Computed values

| compound | symmetry | system | theory | remark | result |
|---|---|---|---|---|---|
| Te-doped AlSb (F-43m, 5.4×10²⁰ cm⁻³, 3.12% of Sb sites substituted) | - | ordered neutral dopants, r2SCAN+rVV10 lattice parameters of the pristine host, spin-orbit coupling neglected | HSE06 on r2SCAN geometries | not checked against measurements | n/ND 1; calculated undoped host band gap 1.739 eV |
| NiSi₂ | No. 225 | interstitial Co | RPBE on r2SCAN geometries | not checked against measurements; it pushes an atom of Ni off its site | solution energy of Co relative to bulk Co 0.19 eV |
| short-circuited capacitor of tetragonal P4mm BaTiO₃ (001) between a SrO-terminated SrRuO₃(001) bottom electrode and an Ag(001) top electrode | - | 17 cation planes, TiO₂-terminated, cubic perovskite SrRuO₃ and fcc Ag electrodes strained to the film, abrupt single-domain model, P down, away from the top interface | TASK on r2SCAN+rVV10 geometries | not checked against measurements; sensitive to spin; carriers spilled into the film in r2SCAN+rVV10, so barriers and fields reflect a pinned band edge, not the interface | internal electric field along the film normal (positive along the polarization) 0.7 MV/cm |
| α-cristobalite SiO2(101) with 4.9 single silanols per nm² | - | band of the O-H stretch of OH bonded to Si (the higher in wavenumber of 2 such; one mode per cell) at the reacting site after the step O-HfCl3* + Me2NNH2 → O-HfCl2(NHNMe2)* + HCl (earlier: HfCl4 binds at O-H and loses Cl as HCl), 1.6 nm² cell | r2SCAN+rVV10 | such values missed their lab check in r2SCAN+rVV10; the product may have lower forms | ω_harm 3847 cm⁻¹; anharmonicity-corrected wavenumber (Morse model) 3663 cm⁻¹; harmonic frequency with H replaced by D 2801 cm⁻¹ |
| Cl_ad on free-standing ML GaTe | - | - | r2SCAN+rVV10 | not checked against measurements | binding energy of the free neutral atom to the sheet (positive if bound) 1.31 eV |
| gas-phase loss of an F atom from BF₃(py), giving BF₂(py) | - | py: pyridine | CCSD(T)//ωB97X-D3(BJ) | not checked against measurements | 0 K bond dissociation energy 5.84 eV |
| non-crystalline In–Ga–Zn oxide with [In]:[Ga]:[Zn] = 5:1:3 | - | In atom (bonded to 5 O; 3.80 Å from the defect) at two interstitial H from a split H2 (charge 0; as one H on metal and a hydroxyl; the metals nearest to either H are Zn at 1.7 Å, Zn at 2.0 Å, In at 2.5 Å, In at 2.6 Å and In at 2.6 Å) | LAK on r2SCAN geometries | such values missed their lab check, which had only other elements; a learned potential made the glass; the sign means little, as η is near 1 | ¹¹⁵In quadrupolar coupling constant C_Q -156 MHz |
| SiH₃N(CH₃)₂(ads) → SiH₂N(CH₃)₂(ads) + H(ads) on TiSi₂(111) (C54 phase, Si termination, Si precoverage 8.8 nm⁻²) | - | in-plane cell area 1.36 nm² | RPBE//rev-vdW-DF2 | - | reverse reaction barrier with respect to separately adsorbed products 1.33 eV; energy of the activated complex relative to the reactant in the gas phase 0.88 eV |